Calculated properties

r2SCAN with HSE06 band edges predicts that interstitial H in HfZrO4 (Cmmm) (in the growth that favours it most, with chemical potentials relative to the elements of -0.71 eV for H) (remark: a lower state may be missing; not checked against measurements) has a formation energy (charge +1, Fermi level at VBM) of -1.99 eV, a formation energy (charge -1, Fermi level at VBM) of 5.95 eV and a formation energy for E_F in the middle of the band gap of 0.66 eV. r2SCAN with HSE06 band edges predicts that Na replacing Al in monoclinic Al7InN8 (Cm) (ordered alloy, Wyckoff position 2a, neighbors: 4 N, mean distance 1.91 Å, element-referenced chemical potentials Na: -0.84 eV, Al: -3.06 eV) (remark: not converged with the cell's size; not checked against measurements) has a formation energy (charge -2, Fermi level at VBM) of 7.95 eV and a formation energy for E_F in the middle of the band gap of 3.42 eV. r2SCAN with HSE06 band edges predicts that Fe replacing Ti in anatase TiO2 (I41/amd) (best-case growth conditions for incorporation, μ_Fe = -2.59 eV and μ_Ti = -7.8 eV with the elemental standard states as zero) (remark: not converged with the cell's size; not checked against measurements) has a formation energy (charge -2, Fermi level at VBM) of 6.26 eV. r2SCAN with HSE06 band edges + a polaron self-interaction correction predicts that In replacing Hf in orthorhombic HfO2 (Pca21) (best-case growth conditions for incorporation, μ_In = -2.98 eV and μ_Hf = -9.15 eV with the elemental standard states as zero) (remark: not checked against measurements) has a formation energy (charge 0, Fermi level at VBM) of 2.00 eV.